tetrataenite (NiFe) was studied in r²SCAN, where its energy of formation equals -0.1 eV per atom.
Within LDA, HfW4C5 (#166) (remark: doubtful: it includes the strain energy of another functional's geometry) is found to have an energy of formation of -0.1 eV per atom.
Within PET-OMat-S (machine-learned potential), Pd2AuIn (#225) is found to have an energy of formation of -0.4 eV per atom.
Within rev-vdW-DF2, TiSnS4 (C2/m) is found to have an energy of formation of -0.9 eV per atom.
Within PBEsol, RbLaAl2As2 (#6) (remark: doubtful: it includes the strain energy of another functional's geometry) is found to have an energy of formation of -0.4 eV per atom.
WPt3Si4 (#6) was studied in PBE, where its energy of formation equals -0.5 eV per atom.
Ru7Ir3 (#187) was studied in PBEsol, where its energy of formation equals 0.0 eV per atom.
Pb2OF2 (#65) was studied in SevenNet-l3i5 (machine-learned potential), where its energy of formation equals -1.7 eV per atom.